First-principles data

hexagonal niobium telluride Nb3Te4 (P63/m), S-for-Te substitution (6-fold site), substituted fraction x = 1/16 | r²SCAN+D3(BJ) | substitutional energy -1.20 eV
tetragonal barium silver bismuth phosphide BaAg2BiP (P4/nmm), Mg-for-Ag substitution (4-fold site), substituted fraction x = 1/16 | GGA-PBEsol (remark: doubtful) | substitutional energy -0.95 eV